Calculated properties

Q: What does ωB97M-V//ωB97X-D3(BJ) give for gaseous RhHF5 (remark: a species has a lower, rearranged form)?
A: The spin multiplicity of the ground state is 4.